Simulation summary

- amorphous InGaZnO4 of low density (4.75 g/cm³), O atom (bonded to 1 In, 1 Ga and 1 Zn; 3.68 Å from the defect) at interstitial H (charge +1; as a hydroxyl; nearest metals In at 2.6 Å, In at 2.6 Å, Zn at 3.7 Å, Zn at 3.7 Å and Zn at 3.8 Å): r²SCAN (remark: not checked against measurements; a learned potential made the glass; without the cell's charged background, about 0.2 eV higher per unit of positive charge; with the core hole its sign may differ) O 1s XPS binding energy shift (initial-state approximation) referenced to the mean of all O sites in the defect-free film 0.11 eV, initial-state ΔBE(O 1s) vs. the same atom without the defect -0.04 eV